First-principles data

[r2SCAN+rVV10] in-layer sulfur interstitial in freestanding single-layer 2H-MoS2 biaxially compressed by 2%: most stable charge state for EF at midgap = 0.00 e
[dielectric-dependent range-separated hybrid r2SCAN] N_Se point defect in suspended monolayer 2H-WSe2 (remark: a charge is only barely stable): most stable charge state for EF at midgap = -1 e, highest stable charge state = 1 e, minimum stable defect charge q_min = -1 e
[r2SCAN+rVV10] an adatom of S on free-standing monolayer SnS (puckered): most stable charge state for EF at midgap = 0.00 e
[r2SCAN+rVV10] isolated H adatom on an unsupported GaSe monolayer: most stable charge state for EF at midgap = 1 e
[HSE] Pd adatom on freestanding monolayer 1T-SnS2: most stable charge state for EF at midgap = 0.00 e, highest stable charge state = 2 e, minimum stable defect charge q_min = 0.00 e
[r2SCAN+rVV10] an adatom of Cl on free-standing monolayer h-BN: most stable charge state for EF at midgap = -1 e
[rev-vdW-DF2] Bi adatom on freestanding monolayer 1T-ZrSe2: most stable charge state for EF at midgap = 1 e
[r2SCAN+rVV10] P adatom on free-standing monolayer 2H-MoTe2: most stable charge state for EF at midgap = 0.00 e